Task: estimate the DFT (r2SCAN) result for orthorhombic TaMoB<sub>4</sub> [Immm, orthorhombic].
Answer: second-order elastic constant C<sub>11</sub> 622 GPa, second-order elastic constant C<sub>12</sub> 135 GPa, second-order elastic constant C<sub>13</sub> 237 GPa, second-order elastic constant C<sub>22</sub> 612 GPa, second-order elastic constant C<sub>23</sub> 240 GPa and second-order elastic constant C<sub>33</sub> 405 GPa

Task: estimate the DFT (r2SCAN) result for YSc2Ga4 [Immm].
Answer: second-order elastic constant C<sub>44</sub> 59.3 GPa, second-order elastic constant C<sub>55</sub> 43.8 GPa and second-order elastic constant C<sub>66</sub> 69.8 GPa

Task: estimate the r2SCAN+rVV10 result for monoclinic K<sub>2</sub>Sc<sub>2</sub>ZrS<sub>6</sub> [C2/m, monoclinic].
Answer: second-order elastic constant C<sub>11</sub> 105 GPa, second-order elastic constant C<sub>12</sub> 27.9 GPa, second-order elastic constant C<sub>13</sub> 19.3 GPa, second-order elastic constant C<sub>22</sub> 109 GPa, second-order elastic constant C<sub>23</sub> 21.4 GPa and second-order elastic constant C<sub>33</sub> 67.6 GPa

Q: What does DFT (r2SCAN) give for HgSc2S4 [Fd-3m]?
A: The second-order elastic constant C<sub>11</sub> is 96.5 GPa, the second-order elastic constant C<sub>12</sub> is 65.4 GPa and the second-order elastic constant C<sub>44</sub> is 35.9 GPa.

Q: What does DFT (r2SCAN) give for tetragonal Sc<sub>4</sub>GaS<sub>3</sub> [I4/mmm, tetragonal]?
A: The second-order elastic constant C<sub>11</sub> is 221 GPa, the second-order elastic constant C<sub>12</sub> is 33.3 GPa, the second-order elastic constant C<sub>13</sub> is 31.0 GPa, the second-order elastic constant C<sub>33</sub> is 210 GPa, the second-order elastic constant C<sub>44</sub> is 48.2 GPa and the second-order elastic constant C<sub>66</sub> is 48.2 GPa.

Q: What does DFT (r2SCAN) give for MnFe3B4 [Pm]?
A: The second-order elastic constant C<sub>46</sub> is 0.4 GPa.

Q: What does r2SCAN+rVV10 give for monoclinic GdCBr [C2/m, monoclinic]?
A: The second-order elastic constant C<sub>46</sub> is -4.4 GPa.

Task: estimate the r2SCAN+U result for monoclinic LaCoF<sub>7</sub> [P2<sub>1</sub>/c, monoclinic].
Answer: second-order elastic constant C<sub>44</sub> 45.1 GPa, second-order elastic constant C<sub>55</sub> 34.9 GPa, second-order elastic constant C<sub>66</sub> 29.4 GPa, second-order elastic constant C<sub>15</sub> 15.1 GPa, second-order elastic constant C<sub>25</sub> -12.0 GPa and second-order elastic constant C<sub>35</sub> 8.3 GPa

Q: What does r2SCAN+rVV10 give for AgZnBi [C2/m]?
A: The second-order elastic constant C<sub>11</sub> is 91.8 GPa, the second-order elastic constant C<sub>12</sub> is 52.0 GPa, the second-order elastic constant C<sub>13</sub> is 47.1 GPa, the second-order elastic constant C<sub>22</sub> is 114 GPa, the second-order elastic constant C<sub>23</sub> is 45.9 GPa and the second-order elastic constant C<sub>33</sub> is 57.6 GPa.

Task: estimate the DFT (r2SCAN) result for orthorhombic YGeSb [Cmcm, orthorhombic].
Answer: second-order elastic constant C<sub>44</sub> 47.6 GPa, second-order elastic constant C<sub>55</sub> 64.7 GPa and second-order elastic constant C<sub>66</sub> 39.7 GPa

Q: What does DFT (r2SCAN) give for triclinic Al<sub>11</sub>O<sub>15</sub>N [P1, triclinic]?
A: The second-order elastic constant C<sub>45</sub> is -1.2 GPa, the second-order elastic constant C<sub>46</sub> is 11.0 GPa and the second-order elastic constant C<sub>56</sub> is 1.2 GPa.

Task: estimate the DFT (r2SCAN) result for Sr7W4O19 [C2/m].
Answer: second-order elastic constant C<sub>11</sub> 191 GPa, second-order elastic constant C<sub>12</sub> 60.7 GPa, second-order elastic constant C<sub>13</sub> 66.8 GPa, second-order elastic constant C<sub>22</sub> 210 GPa, second-order elastic constant C<sub>23</sub> 74.2 GPa and second-order elastic constant C<sub>33</sub> 218 GPa

Q: What does r2SCAN+rVV10 give for orthorhombic LaMgInTe<sub>3</sub> [Cmcm, orthorhombic] (remark: elastically unstable)?
A: The second-order elastic constant C<sub>11</sub> is 53.1 GPa, the second-order elastic constant C<sub>12</sub> is 19.5 GPa, the second-order elastic constant C<sub>13</sub> is 13.8 GPa, the second-order elastic constant C<sub>22</sub> is 29.0 GPa, the second-order elastic constant C<sub>23</sub> is 11.9 GPa and the second-order elastic constant C<sub>33</sub> is 51.3 GPa.

Q: What does r2SCAN+rVV10 give for monoclinic BaAgInTe<sub>3</sub> [P2<sub>1</sub>/m, monoclinic]?
A: The second-order elastic constant C<sub>44</sub> is 19.6 GPa, the second-order elastic constant C<sub>55</sub> is 17.2 GPa, the second-order elastic constant C<sub>66</sub> is 23.7 GPa, the second-order elastic constant C<sub>15</sub> is -1.4 GPa, the second-order elastic constant C<sub>25</sub> is 0.9 GPa and the second-order elastic constant C<sub>35</sub> is 2.8 GPa.

Task: estimate the DFT (r2SCAN) result for monoclinic Sc<sub>6</sub>SbAs<sub>3</sub>S<sub>2</sub> [C2/m, monoclinic].
Answer: second-order elastic constant C<sub>44</sub> 82.3 GPa, second-order elastic constant C<sub>55</sub> 53.5 GPa, second-order elastic constant C<sub>66</sub> 49.4 GPa, second-order elastic constant C<sub>15</sub> 17.2 GPa, second-order elastic constant C<sub>25</sub> -7.0 GPa and second-order elastic constant C<sub>35</sub> -6.4 GPa

Task: estimate the r2SCAN+U result for monoclinic CsU(PO<sub>4</sub>)<sub>2</sub> [C2/m, monoclinic].
Answer: second-order elastic constant C<sub>46</sub> -2.8 GPa